First-principles data

F in an interstitial position (F_i) in tetragonal Sc3C4 (P4/mnc) was studied in DFT-r2SCAN, where its change of the cell's net moment with one F atom added equals 0.00 μB.